Simulation summary

When Mg2PtZn in P4/mmm is calculated with PBEsol, the Debye temperature Θ$_D$ from the average sound velocity is 269.3 K.
When monoclinic Ta$_2$VCo$_2$Mo in C2/m is calculated with HSE06, the Debye temperature Θ$_D$ from the average sound velocity is 399.1 K.
We ran HSE06 on monoclinic NbW$_4$Mo in C2/m and found that its Debye temperature Θ$_D$ from the average sound velocity is 396.6 K.
We ran PBEsol on orthorhombic NiCuGe in Amm2 and found that its Debye temperature Θ$_D$ from the average sound velocity is 350.8 K.
When monoclinic RbKTl$_2$Br$_4$ in P2/m is calculated with PBEsol, the Debye temperature Θ$_D$ from the average sound velocity is 123.7 K.
When tetragonal Mg$_2$PtPd in P4/mmm is calculated with HSE06, the Debye temperature Θ$_D$ from the average sound velocity is 329.6 K.
We ran PBEsol on triclinic GaAsSSe$_3$ in P1 and found that its Debye temperature Θ$_D$ from the average sound velocity is 184.6 K.
When Ba2Cu3Ga in Pmm2 is calculated with HSE06, the Debye temperature Θ$_D$ from the average sound velocity is 175.5 K.